Simulation summary

rhombohedral Mn3Ge2 (space group R-3m) by r2SCAN+DMFT at 600 K with a fixed double counting, paramagnetic, from the conductivity under 0.5 eV → plasma energy of the conductivity under 0.5 eV by DMFT 3.28 eV
chalcopyrite CuAlTe2 by B3LYP → volume 29 Å³/atom
SrCaCd2O4 (space group Cmmm) by r2SCAN with independent particles and HSE06's gap, where absorption reaches 1 per μm (remark: 0.65 eV above the gap) → photon energy at which absorption reaches 1 per μm 2.18 eV
rhombohedral SrSn3S4 (space group R-3m) by G0W0 from r2SCAN → electrons' onset of fast impact ionisation by G0W0 4.52 eV, calculated band gap by G0W0, as the ionisation rates use it 0.71 eV, holes' onset of fast impact ionisation by G0W0 4.5 eV, lifetime of electrons 15 eV above the conduction bottom by G0W0 0.43 fs
orthorhombic Y2Pt3Ga5 (space group Cmc2_1) by isotropic Eliashberg theory in r2SCAN → superconducting temperature by isotropic Eliashberg theory in r2SCAN 1.3 K
orthorhombic SmAsTe (space group Pnma), (112) surface by r2SCAN+rVV10 → surface energy 0.9 J/m2
β-MoB2 (space group R-3m), (10-14) surface by r2SCAN → work function 4.8 eV
orthorhombic CdBe2Se3 (space group Cmc2_1), temperature: 900, bands: hse06, carriers: electrons, doping: 19 by strained cells' stresses (r2SCAN+rVV10) → longitudinal modulus, as AMSET was given it 119 GPa